Computed values

We ran r²SCAN+rVV10 on Eu₃GaP₃ in Cmce and found that its imaginary part of the dielectric constant due to interband transitions at 0.5 eV is 19, its imaginary part of the dielectric constant due to interband transitions at 0.75 eV is 13, its imaginary part of the dielectric constant due to interband transitions at 1 eV is 8.7, its imaginary part of the dielectric constant due to interband transitions at 1.25 eV is 6.4, its imaginary part of the dielectric constant due to interband transitions at 1.5 eV is 5.1 and its imaginary part of the dielectric constant due to interband transitions at 2 eV is 5.2. When K₂Sn(BO₃)₂ in R3̄m is calculated with r²SCAN, the electron effective mass m_n* (density of states) is 0.48 m_e, the effective DOS N_c (T = 300 K) is 8.3e+18 cm⁻³, the energy separation between the two lowest conduction bands is 2.28 eV, the hole eff. mass is 1.6 m_e, the hole DOS mass m_dh is 2.7 m_e and the N_V (300 K) is 1.1e+20 cm⁻³. We ran r²SCAN on La3Al4Si2 in C2/m and found that its Si 3p electron count per atom (filled states) is 3.0 and its occupied Si 3p band centre relative to E_F is -2.86 eV. We ran r²SCAN on MgScS₂ in R3̄m and found that its (V_xx − V_yy)/V_zz at the S site is 0.00, its modulus of the sulfur nuclear quadrupole coupling e²Qq/h is 0.931 MHz and its highest ν_NQR(S) is 0.465 MHz. We ran r²SCAN on Zr₅Si₂Sb₂ in Cmce and found that its bulk modulus is 119 GPa. We ran r²SCAN on ordered Ba₀.₅Ca₀.₅Zn₂ in Immm and found that its Ba 5p electron count per atom (filled states) is 6.0, its occupied Ba 5p band centre relative to E_F is -13.76 eV, its Zn 3d electron count per atom (filled states) is 10 and its occupied Zn 3d band centre relative to E_F is -7.38 eV. We ran r²SCAN on Li3Ca2TaSe6 in C2/m and found that its V_zz at the Ca nucleus is -0.27 ×10²¹ V/m², its (V_xx − V_yy)/V_zz at the Ca site is 0.55, its modulus of the calcium nuclear quadrupole coupling e²Qq/h is 0.271 MHz, its highest ν_NQR(Ca) is 0.056 MHz, its V_zz at the Ta nucleus is -3.45 ×10²¹ V/m² and its (V_xx − V_yy)/V_zz at the Ta site is 0.46. When NaCaMgFeSi₄O₁₂ in C2 is calculated with r²SCAN+U, the average spin moment per Fe atom including induced moments is 5 μ_B. We ran r²SCAN on CoPt3 in Cmmm and found that its ρλ product along the least favorable axis is 9.60 ×10⁻¹⁶ Ω m² and its spin polarization of the current is 17 %. When LiFeI₄ in P4̄2c is calculated with r²SCAN+U+rVV10 shifted to the HSE06 gap, the RI at 589 nm (polarization ⊥ c) is 2.45 and the n (E ∥ c, λ = 589 nm) is 2.47. We ran r²SCAN on PbMgCr₂O₈ in P3̄m1 and found that its CBM effective mass is 2.00 m_e. We ran r²SCAN on LaNiRh2B in P4/mmm and found that its Ni–B nearest-neighbor distance is 2.04 Å, its Rh–B nearest-neighbor distance is 2.13 Å and its La–Rh nearest-neighbor distance is 2.95 Å. When CrFe₆Ge in P4/mmm is calculated with r²SCAN, the 450 nm reflectance is 56 %, the 550 nm reflectance is 65 %, the 633 nm reflectance is 65 % and the 650 nm reflectance is 64 %. We ran r²SCAN+rVV10 on C₂₀H₁₀O₂ in C2/c and found that its energy separation between the two highest valence bands is 0.00 eV. When Y₂Pt₂Cu in Immm is calculated with r²SCAN, the mean atoms-in-molecules (AIM) basin volume for Y is 15.4 Å³, the mean atoms-in-molecules (AIM) basin volume for Pt is 26.4 Å³ and the mean atoms-in-molecules (AIM) basin volume for Cu is 16.8 Å³. We ran r²SCAN+SOC on FePt₅Cu₄ in P4/mmm and found that its MAE per unit volume is 2.18 MJ/m³ and its magneto-crystalline anisotropy energy E_MCA is 1.8 meV per magnetic atom.